DFT results

When the (001) face of cubic SrSnF6 in Fm-3m, #225 (17.5 Å film) is calculated with PBEsol, the calculated bandgap energy is 5.1 eV.
When La4SOSe4 in Amm2 is calculated with vdW-DF-cx, the calculated bandgap energy is 0.4 eV.
When the (11-20) face of trigonal CaMgCu2P2 in P-3m1, #164 (5.9 Å film) is calculated with r2SCAN, the calculated bandgap energy is 0.2 eV.
We ran HISS on monoclinic RhAuGa3 in C2/m, #12 and found that its calculated bandgap energy is 0.0 eV.
We ran HSE06 on tetragonal TaVFe in P4/nbm, #125 and found that its calculated bandgap energy is 0.0 eV.
We ran HSE12s on the (001) face of monoclinic KNO2 in P21/c, #14 (6.7 Å film) and found that its calculated bandgap energy is 5.1 eV.
We ran HSE06 on the (10-10) face of trigonal LiTl2TiCl6 in P-3m1, #164 (5.9 Å film) and found that its calculated bandgap energy is 2.7 eV.
We ran rev-vdW-DF2 on the (100) face of monoclinic Ca2Pd2Ga in C2/c, #15 (4.8 Å film) and found that its calculated bandgap energy is 0.0 eV.